- AlBN₂ [R3m], +0.8% [0001] uniaxial strain: r²SCAN E_strain 1.027 meV atom⁻¹, applied uniaxial stress (σ > 0 for tension) 5.312 GPa
- LiGaSeS [I2₁2₁2₁], (001) biaxial strain, ε∥ = +1.5%, ε⊥ = 0: GGA-PBEsol E_strain 2.530 meV atom⁻¹, avg. in-plane stress (+ = tension) 1.230 GPa
- CuF3 [C2/m], -1.6% biaxial strain in the (001) plane: PET-OMat-S+D3(BJ) (machine-learned potential) E_strain 2.608 meV atom⁻¹, avg. in-plane stress (+ = tension) -2.087 GPa
- stannite-type CZGeS, +0.8% [001] uniaxial strain: MACE-MPA-0+D3(BJ) (machine-learned potential) E_strain 0.170 meV atom⁻¹, applied uniaxial stress (σ > 0 for tension) 0.374 GPa
- InAl4PAs4 [R3m], +1.5% uniaxial strain along [0001], other dimensions held: GFN1-xTB (tight binding) E_strain 1.746 meV atom⁻¹, applied uniaxial stress (σ > 0 for tension) 1.640 GPa
- 2H-copper aluminum dioxide, -1.2% (112̄0) biaxial strain: GGA-PBEsol E_strain 4.440 meV atom⁻¹, avg. in-plane stress (+ = tension) -6.097 GPa
- BaCa₄Cd [P4/mmm], -3% (001) biaxial strain: HSE (remark: doubtful) E_strain 2.456 meV atom⁻¹
- MgZn₅S₄Se₂ [P3m1], (0001) biaxial strain, ε∥ = +2%, ε⊥ = 0: PBEsol+D3(BJ) E_strain 9.037 meV atom⁻¹, avg. in-plane stress (+ = tension) 3.387 GPa
- ordered Sc₀.₅In₀.₅N [P4̄m2], +1.5% [001] uniaxial strain: WC E_strain 0.728 meV atom⁻¹, applied uniaxial stress (σ > 0 for tension) 1.111 GPa
- cubic perovskite strontium metasilicate, +1.5% [110] uniaxial strain: MACE-MPA-0+D3(BJ) (machine-learned potential) E_strain 2.653 meV atom⁻¹, applied uniaxial stress (σ > 0 for tension) 5.639 GPa
- CdSb-type zinc monoarsenide, -2.4% [010] uniaxial strain: PET-MAD-S 1.6 (machine-learned potential) E_strain 4.166 meV atom⁻¹, applied uniaxial stress (σ > 0 for tension) -2.810 GPa
- V2TiSiC4 [P3m1], +2.25% uniaxial strain along [0001]: GFN1-xTB (tight binding) E_strain 2.371 meV atom⁻¹, applied uniaxial stress (σ > 0 for tension) 3.006 GPa
- ordered Sn₀.₂₅Si₀.₂₅Ge₀.₅ [P4̄m2], (001) biaxial strain, ε∥ = -2.25%, ε⊥ = 0: GFN1-xTB (tight binding) E_strain 13.36 meV atom⁻¹, avg. in-plane stress (+ = tension) -3.947 GPa
- 2H-YCuO₂ [P6₃/mmc], -0.8% (101̄0) biaxial strain: PET-OMat-S (machine-learned potential) E_strain 1.719 meV atom⁻¹, avg. in-plane stress (+ = tension) -2.229 GPa
- KLuO₂ [P6₃/mmc], strained +6.75% in shear between [11̄00] and [112̄0]: r²SCAN E_strain 17.15 meV atom⁻¹, shearing stress 5.342 GPa
- ordered Ga₀.₅Al₀.₅N [P4/mmm], uniaxially strained by +3% along [100], zero transverse strain: GGA-PBEsol E_strain 12.52 meV atom⁻¹, applied uniaxial stress (σ > 0 for tension) 14.73 GPa